hybrid DFT (HSE06) run on LuYN₂ (1 1 0) surface in P4/mmm, 7.1 Å thin film finished: calculated bandgap = 1.23 eV
DFT (r2SCAN) run on ζ-Fe2N-type ditungsten carbide (0 1 0) surface, 6.0 Å thin film finished: calculated bandgap = 0.00 eV [experiment: bulk W2C (orthorhombic, Pbcn): band gap = 0 eV (metallic, no gap)]
DFT (PBEsol) run on platinum digermanide (0 0 1) surface in Pnnm, 7.3 Å thin film finished: calculated bandgap = 0.00 eV [experiment: bulk PtGe2 (Pnnm): band gap = 0 eV (metallic, no gap)]
rev-vdW-DF2 run on SnGeSe₂ in Pmc2₁, nanosheet, 2 ML finished: calculated bandgap = 0.82 eV
DFT (PBE) run on CrB-type strontium monosilicide in Cmcm finished: calculated bandgap = 0.00 eV
DFT (r2SCAN) run on Ta3Hf3Sb2 in Pmm2 finished: calculated bandgap = 0.00 eV
DFT (PBEsol) run on silver chromium disulfide in R3m finished: calculated bandgap = 0.49 eV
DFT (LDA) run on AlMn₂Ta (1 1 0) surface in Fm3̄m, 4.2 Å thin film finished: calculated bandgap = 0.00 eV
hybrid DFT (HSE06) run on InSc₄N₅ (0 1 0) surface in Immm, 6.8 Å thin film finished: calculated bandgap = 1.81 eV
HSE06@PBE run on rock-salt CsF in Fm-3m finished: calculated bandgap = 7.49 eV [experiment: band gap = 9.8 eV (rock salt, mostly low-temperature values)]
RPBE run on TiHfSi₂ (1 0 0) surface in Pmn2₁, 5.5 Å thin film finished: calculated bandgap = 0.00 eV
B3PW91 run on Pb₄TeS₃ in Pm3̄m finished: calculated bandgap = 1.21 eV